## bare Mo(110), surface Mo atom (bonded to 10 Mo, and to Br and Hf of the adsorbate; level with the adsorbate-free surface's top heavy atom; one of 4 alike) beside intact adsorbed HfBr4, coverage 0.89 per nm²
r2SCAN+rVV10 results
remark: partly dissociated, with a bond stretched by over 18%
lower end of the Mo–Mo bond-length range: 2.66 Å
largest bond length d(Mo–Mo): 3.18 Å
molybdenum–bromine bond distance to the adsorbate: 2.69 Å
molybdenum–hafnium bond distance to the adsorbate: 2.74 Å